compound	symmetry	theory	elastic constant C44 [GPa]	Poisson's ratio (Hill average)	Vickers hardness (empirical estimate) [GPa]	longitudinal speed of sound in a polycrystal [km/s]	transverse speed of sound in a polycrystal [km/s]	elastic Debye temperature [K]
C₅Ge₃	P-43m	DFT-PBE	202.5	0.178	25.64	8.891	5.564	832.7